Simulation summary

formula  symmetry  theory  density of states N(E) averaged over approximately EF ± 0.4 eV [states/eV per atom]  spin polarisation in the vicinity of the Fermi level [%]  maximum spin magnetic moment on a single atom [Bohr magnetons]  experiment
Ni3Co  P63/mmc, #194  LDA  1.477  -69.09  1.658  Ni3Co (Fm-3m): ordered moment = 1.9 μB (for Co, neutron diffraction)